KYIn2I3Cl3 [P1] was studied in DFT-PBEsol, where its average electronic part of the relative permittivity equals 4.299 and its n∞ (orientational average) equals 2.073.
ordered CsHgBrI1.5Cl0.5 [Pm] was studied in DFT-PBEsol, where its average electronic part of the relative permittivity equals 3.808 and its n∞ (orientational average) equals 1.952.